DFT results

formula, case, theory, remark, result
isolated neutral Y–Mo atom pair, "lowest electronic state found, head-on collision, vs. center-of-mass energy", scalar-relativistic PBE0, not checked against measurements, distance of closest approach (at 1 eV) 1.837 Å; distance of closest approach (at 3 eV) 1.743 Å; distance of closest approach (at 10 eV) 1.579 Å; distance of closest approach (at 30 eV) 1.384 Å; distance of closest approach (at 100 eV) 1.138 Å; distance of closest approach (at 300 eV) 0.906 Å
isolated neutral Br–Kr atom pair, "lowest electronic state found, head-on collision, vs. center-of-mass energy", scalar-relativistic MP2, not checked against measurements, distance of closest approach (at 1000 eV) 0.619 Å
isolated neutral Cs–La atom pair, "lowest electronic state found, head-on collision, vs. center-of-mass energy", scalar-relativistic LDA, not checked against measurements, distance of closest approach (at 1 eV) 2.460 Å; distance of closest approach (at 3 eV) 2.282 Å; distance of closest approach (at 10 eV) 2.008 Å; distance of closest approach (at 30 eV) 1.706 Å; distance of closest approach (at 100 eV) 1.355 Å; distance of closest approach (at 300 eV) 1.032 Å
isolated neutral Ge–Pt atom pair, "lowest electronic state found, head-on collision, vs. center-of-mass energy", scalar-relativistic CCSD(T), "not checked against measurements; lacks spin-orbit coupling, which matters here", distance of closest approach (at 1 eV) 1.697 Å; distance of closest approach (at 3 eV) 1.651 Å; distance of closest approach (at 10 eV) 1.538 Å; distance of closest approach (at 30 eV) 1.372 Å; distance of closest approach (at 100 eV) 1.141 Å; distance of closest approach (at 300 eV) 0.910 Å
isolated neutral Ti–Br atom pair, "lowest electronic state found, head-on collision, vs. center-of-mass energy", scalar-relativistic Hartree-Fock, not checked against measurements, distance of closest approach (at 1 eV) 1.891 Å; distance of closest approach (at 3 eV) 1.802 Å; distance of closest approach (at 10 eV) 1.611 Å; distance of closest approach (at 30 eV) 1.362 Å; distance of closest approach (at 100 eV) 1.054 Å; distance of closest approach (at 300 eV) 0.800 Å
isolated neutral Al–Au atom pair, "lowest electronic state found, head-on collision, vs. center-of-mass energy", scalar-relativistic r²SCAN, not checked against measurements, distance of closest approach (at 1 eV) 1.731 Å; distance of closest approach (at 3 eV) 1.660 Å; distance of closest approach (at 10 eV) 1.506 Å; distance of closest approach (at 30 eV) 1.300 Å; distance of closest approach (at 100 eV) 1.044 Å; distance of closest approach (at 300 eV) 0.804 Å
an isolated pair of neutral Si and Os atoms, "lowest electronic state found, head-on collision, by centre-of-mass energy", scalar-relativistic Hartree-Fock, not checked against measurements, distance of closest approach (at 1000 eV) 0.568 Å; distance of closest approach (at 3000 eV) 0.398 Å
isolated neutral Cl–I atom pair, "lowest electronic state found, head-on collision, vs. center-of-mass energy", scalar-relativistic ωB97M-V, not checked against measurements, distance of closest approach (at 1000 eV) 0.592 Å; distance of closest approach (at 3000 eV) 0.398 Å
isolated neutral Mg–Br atom pair, "lowest electronic state found, head-on collision, vs. center-of-mass energy", scalar-relativistic Hartree-Fock, not checked against measurements; the basis may hold a barely bound electron too tightly, distance of closest approach (at 300 eV) 0.699 Å
isolated neutral Se–Pt atom pair, "lowest electronic state found, head-on collision, vs. center-of-mass energy", scalar-relativistic ωB97M-V, not checked against measurements, distance of closest approach (at 300 eV) 0.927 Å; distance of closest approach (at 1000 eV) 0.686 Å; distance of closest approach (at 3000 eV) 0.507 Å
isolated neutral Mn–La atom pair, "lowest electronic state found, head-on collision, vs. center-of-mass energy", scalar-relativistic ωB97M-V, not checked against measurements, distance of closest approach (at 1000 eV) 0.619 Å; distance of closest approach (at 3000 eV) 0.4455 Å
isolated neutral Mg–Ni atom pair, "lowest electronic state found, head-on collision, vs. center-of-mass energy", scalar-relativistic Hartree-Fock, not checked against measurements, distance of closest approach (at 3000 eV) 0.2875 Å
isolated neutral Cr–Hf atom pair, "lowest electronic state found, head-on collision, vs. center-of-mass energy", scalar-relativistic MP2, "not checked against measurements; lacks spin-orbit coupling, which matters here", distance of closest approach (at 100 eV) 1.022 Å
isolated neutral Be–Pd atom pair, "lowest electronic state found, head-on collision, vs. center-of-mass energy", scalar-relativistic ωB97M-V, not checked against measurements, distance of closest approach (at 1 eV) 1.441 Å; distance of closest approach (at 3 eV) 1.353 Å; distance of closest approach (at 10 eV) 1.186 Å; distance of closest approach (at 30 eV) 0.993 Å; distance of closest approach (at 100 eV) 0.764 Å; distance of closest approach (at 300 eV) 0.549 Å
isolated neutral Ca–Sn atom pair, "lowest electronic state found, head-on collision, vs. center-of-mass energy", scalar-relativistic MP2, not checked against measurements, distance of closest approach (at 1000 eV) 0.603 Å; distance of closest approach (at 3000 eV) 0.4107 Å
an isolated pair of neutral O and Pb atoms, "lowest electronic state found, head-on collision, by centre-of-mass energy", scalar-relativistic Hartree-Fock, not checked against measurements, distance of closest approach (at 300 eV) 0.726 Å; distance of closest approach (at 1000 eV) 0.507 Å; distance of closest approach (at 3000 eV) 0.3409 Å